DFT results

r2SCAN gives Ba1 Cu1 O7 Te2 [Ama2, orthorhombic] a largest local moment of 0.67 Bohr magnetons, a net magnetization of 0.00 T and an E(lowest non-FM order) − E(FM) of -19 meV per magnetic atom.
r2SCAN gives As1 Cl1 Co2 O4 [P21/m, monoclinic] a largest local moment of 2.53 Bohr magnetons, a net magnetization of 0.00 T and an E(lowest non-FM order) − E(FM) of -21 meV per magnetic atom.